Simulation summary

We ran r2SCAN+rVV10 on rescaled PBEsol geometries on the open step along [11-2] on the (111) surface of Pt [Fm-3m] (unreconstructed, one layer high, from the vicinal (243) surface with terraces 8.3 Å wide) (remark: this method missed its lab check) and found that its formation energy per step-edge period is 757 meV and its step energy per unit length is 157.0 meV/Å.

We ran r2SCAN on the W_Cu–W_Cu defect pair in copper [Fm-3m, No. 225] (cell with 108 lattice sites, actual separation 4.42 Å, nominal site separation 4.37 Å, 2 mutual host neighbours) (remark: this method missed its lab check on indium's pairs in Cu and Ag; the interaction reaches far, so further shells and periodic images may matter) and found that its binding energy of the complex (positive if association is favoured) is 0.193 eV.

When Ti diffusion along the Σ11 (332)[1-10] symmetric tilt grain boundary in fcc Al is calculated with RPBE (remark: the same calculation in r2SCAN missed its lab check), the sum of migration energy along [1-10] and any defect formation energy is 1.31 eV and the sum of migration energy along [11-3] and any defect formation energy is 1.90 eV.

When a neutral Al monovacancy in niobium trialuminide [I4/mmm, No. 139] (chemical potentials bounded by the elemental phases or spontaneous vacancy formation, competing compounds not considered) is calculated with optB86b-vdW on r2SCAN geometries (remark: not checked against measurements), the E_f (Nb-rich) is 1.62 eV and the E_f (Al-rich) is 2.18 eV.

When the complex formed by a substitutional Li impurity at the Zn site and a substitutional Al impurity at the Ga site in IGZO [P2/m, No. 10] (ordered cations, spin moment of 1 μB in the 0 charge state and 0 μB in the -1 charge state) is calculated with HSE06 (remark: the pair isn't bound at some charges; such values missed their lab check), the effective phonon energy at charge 0, 0/-1 configuration coordinate is 32 meV, the Franck–Condon energy EFC in final charge state -1, from the ground-state geometry of initial charge state 0 is 1.19 eV, the S (q = -1, from the q = 0 geometry) is 28, the effective phonon energy at charge -1, 0/-1 configuration coordinate is 39 meV and the FWHM at 0 K of the luminescence from electron capture by a centre of charge 0 is 0.55 eV.

We ran HSE06 on r2SCAN+rVV10 geometries on wurtzite ZnO alloyed with Li and Ga at 16.7% and 16.7% of the cation sites, respectively (stress-free, one Zn32Li8Ga8O48 SQS, most favourable unconstrained ferroelectric reversal path identified in a cell of 48 f.u.) (remark: not checked against measurements) and found that its polarization reversal barrier is 42.8 meV per formula unit.

When the Si-decorated Σ5 (310)[001] symmetric tilt grain boundary in bcc W (interstitial occupancy, solute areal density of 6.3×10¹⁴ cm⁻²) is calculated with PBEsol + spin-orbit coupling + Landauer transport (remark: the same calculation in r2SCAN missed its lab check on pure metals' clean boundaries; the solute changed the boundary's structure; may not be converged), the excess specific resistance relative to the clean boundary is 0.41 fΩ m², the specific resistance is 1.65 fΩ m², the 1 − T̄ (T̄ = mean electron transmission probability) is 57.0 % and the G/A (Landauer) is 0.3464 ×10¹⁵ S/m².

When ZnO [P63mc] (wurtzite structure, in uniaxial strain normal to (0001), lateral lattice held) is calculated with r2SCAN, the d(Zn–O) of the most stretched bond at tensile strain ε = 13.5% is 2.206 Å, the d(Zn–O) of the most stretched bond at tensile strain ε = 15% is 2.278 Å and the d(Zn–O) of the most stretched bond at tensile strain ε = 18% is 2.611 Å.

When the oxidative reaction of H2SO5 with the Si–H bond of the silicon model cluster Si(SiH3)F2–H in aqueous medium (stepwise oxidation by 1 molar preassociated etchant with 3 added explicit waters) is calculated with LC-ωPBE-D3(BJ)/SMD//B3LYP-D4 (remark: this method missed its lab check; the change with temperature is unreliable), the log₁₀(k_TST/s⁻¹) per bond (80 °C, [preassociated etchant] = 1 M) is -5.1 and the log₁₀(k_TST/s⁻¹) per bond (130 °C, [preassociated etchant] = 1 M) is -4.0.

We ran PBEsol ΔSCF on HSE06 geometries on a Hf atom (bonded to 5 O at 1.95 to 2.20 Å and 1 H at 2.02 Å; bonded to the added H; 0.8 Å into the amorphous HfO2 from the interface) at an O vacancy with added H (charge +1; 1.2 Å into the amorphous HfO2 from the interface) in a stack of amorphous HfO2 on amorphous SiO2 (remark: atoms' shifts narrowly missed their lab check; one small model of the interface; the frozen core made Hf's shifts 21% too large in test molecules) and found that its EB(Hf 4f, with defect) − EB(Hf 4f, same atom without defect) is 0.30 eV, its Hf 4f core-level shift in the initial-state approximation, with respect to the same atom in the absence of the defect is 0.39 eV and its final-state contribution to the Hf 4f core-level shift relative to the same atom without the defect is -0.09 eV.

When the complex formed by a substitutional Y impurity at the Zr site and a substitutional N impurity at the O site in monoclinic zirconia (charge +3, at a 3-fold site of O, C1 symmetry, local vibrational mode: the 2nd highest of 2, an asymmetric O-N-O stretch) is calculated with HSE06 at r2SCAN's lattice (remark: its lab check passed, but had no case like this), the wave number within the harmonic approximation is 1035 cm^-1.

When a Ga atom (neighbours O at 1.83, 1.94 and 1.95 Å; H at 1.55 Å; nearest metal Ga at 3.09 Å; 1.55 Å from the defect) at interstitial H (charge -1; as H on metal; nearest metals Ga at 1.6 Å, Ga at 1.9 Å, Zn at 3.1 Å, In at 3.1 Å and Ga at 3.4 Å) in amorphous In-Ga-Zn oxide (In:Ga:Zn = 2:1:2) is calculated with HSE06 ΔSCF on r2SCAN geometries (remark: not checked against measurements; a learned potential made the glass; usually not the lowest form at this charge; includes a lasting rearrangement of the glass; without the cell's charged background, about 0.2 eV higher per unit of positive charge), the Ga 2p BE shift vs. mean Ga BE of the defect-free film is 0.08 eV.

When gaseous Ga(NH2)(NHtBu)2⁻ (doublet, anion of: amidobis(tert-butylamido)gallium) is calculated with ωB97X-D3(BJ) (remark: the ion is at best metastable), the lowest Hirshfeld spin population on one tert-butylamido ligand is 0.10 and the highest Hirshfeld spin population on one tert-butylamido ligand is 0.15.

When layered hexagonal (held flat) ZnS with Mg on 33.3% of the cation sites (stress-free, one quasi-random Zn32Mg16S48 cell) is calculated with r2SCAN+rVV10, the effective CN of Zn is 3.6, the mean bond length at Zn sites is 2.339 Å, the effective CN of Mg is 4.5, the mean bond length at Mg sites is 2.487 Å, the effective CN of S is 3.8 and the mean bond length at S sites is 2.385 Å.

When adsorbed atomic I on Si-terminated, (112)-oriented tetragonal WSi2 predosed with O to a coverage of 12.9 × 10¹⁴ atoms/cm² (slab area 1.24 × 10⁻¹⁴ cm² per cell) is calculated with rev-vdW-DF2 (remark: the surface itself rearranges; may include a further rebuilding of the surface), the sum of net atomic Bader charges over the adsorbate is -0.42 e, the change in work function due to adsorption is 0.11 eV and the highest-frequency harmonic mode of the adsorbate is 135 cm^-1.

We ran ωB97M-V/SMD//B3LYP-D4 on the aqueous cleavage of the Ge-O bond of Ge(GeH3)3-OGeH3 (a cluster model of germanium's native oxide) by HF2⁻ (3 further explicit waters, etchant at 1 mol/L, associative path) (remark: this method missed its lab check; the change with temperature is unreliable) and found that its Gibbs free energy of activation ΔG‡ at 80 °C for the greatest climb from the reactants or any previously reached minimum is 66.2 kJ mol⁻¹ and its log10(k_Eyring/s⁻¹) per bond at 80 °C with 1 mol/L etchant is 3.1.

We ran r2SCAN on r2SCAN+rVV10 geometries on a surface C atom (bonded to 3 H, and to B of the adsorbate; 0.5 Å below the adsorbate-free surface's top heavy atom) beside reacted BH3 (turned into CH6B (with CH3 from the slab, on Si)) on α-cristobalite SiO2(101) surface with 2.4 OSi(CH3)3 and 2.4 OH groups per nm² (areal coverage of 0.61 per square nanometer) (remark: one of several forms of this termination; other products may be lower) and found that its C Bader charge (ground state) is -0.57 e and its final-state Bader charge of C, including the core-hole charge is -1.32 e.

When the complex formed by a substitutional Ge impurity at the Al site and a substitutional Ge impurity at the Al site in α-alumina [R-3c, No. 167] (charge -1, spin 1/2, about C1 symmetry, nucleus: Al with 6 O at 1.82 to 1.99 Å, 2.85 Å from the atom with the most spin) is calculated with r2SCAN on HSE06 geometries (remark: this charge is never the stable one; the isotropic part lacks core polarization), the ²⁷Al Fermi contact coupling A_iso is -4.84 MHz and the b(²⁷Al) = (A∥ − A_iso)/2 is 0.47 MHz.

When a surface Ti atom (bonded to 5 N, and to F of the adsorbate; 0.1 Å below the adsorbate-free surface's top heavy atom; one of 2 alike) beside intact adsorbed SiF2 on clean TiN(100) surface (areal coverage of 0.86 per square nanometer) is calculated with r2SCAN ΔSCF on r2SCAN+rVV10 geometries (remark: its lab check passed, but had no case like this), the EB(Ti 2p3/2) − EB(substrate Ti 2p3/2) is 0.15 eV, the Ti 2p3/2 initial-state shift vs. the substrate line is 0.26 eV and the final-state contribution to the Ti 2p3/2 core-level shift relative to the substrate peak is -0.11 eV.

When the gas-phase dissociative ionization e⁻ + W(CO)5(py) → W(CO)4(py) + CO⁺ + 2 e⁻ (py: pyridine) is calculated with B2GP-PLYP-D3(BJ)//ωB97X-D3(BJ) (remark: not checked against measurements), the thermochemical onset at 0 K is 15.91 eV.

When an O atom (in H2O; bonded to 2 H, and to Ga of the surface; donating an H bond to O) of reacted H2O2 (split into H2O (on Ga) and O (on As and Ga)) on clean GaAs(110) surface (areal coverage of 0.74 per square nanometer) is calculated with r2SCAN on r2SCAN+rVV10 geometries (remark: other products may be lower), the O Bader charge (ground state) is -1.32 e, the final-state Bader charge of O, including the core-hole charge is -0.88 e and the adsorbate Bader electron gain in the core-hole state (overstates charge transfer) is 0.28.

When In at an Ta site in a-Ta39Al14N47 (mean across local environments, one per site) is calculated with r2SCAN (remark: not checked against measurements; a learned potential made the glass), the substitutional formation energy referenced to bulk In and bulk Ta is 2.84 eV.

We ran HSE06 on r2SCAN+rVV10 geometries on monoclinic (P21/c) HfO2 with La on 6.25% of the cation sites and Ta on 6.25% of the cation sites (clamped to the polar phase's (001) plane at 0% biaxial strain, in its own lowest orientation, one quasi-random Hf28La2Ta2O64 cell) (remark: not checked against measurements) and found that its theoretical band gap (counting any defect levels) is 5.25 eV.

We ran r2SCAN on an In atom (bonded to 6 O; 3.90 Å from the defect) at interstitial H (charge -1; as H on metal; nearest metals Zn at 1.6 Å, Zn at 1.7 Å, Ga at 3.0 Å, Ga at 3.1 Å and Zn at 3.6 Å) in amorphous In-Ga-Zn oxide (In:Ga:Zn = 1:1:4) (remark: such values missed their lab check, which had only other elements; a learned potential made the glass; usually not the lowest form at this charge; the sign means little, as η is near 1) and found that its ¹¹⁵In quadrupole coupling C_Q (eQV_zz/h) is -227 MHz and its asymmetry ηQ of the quadrupole coupling tensor is 0.98.